Simulation summary

Compound & Space group & Theory & Average first-shell bond length around the O site [Å] \\
\hline
SnPO3 & #14 & DFT (PBE) & 1.545 \\
MgHgO10 & C2/m & DFT (PBEsol) & 1.972 \\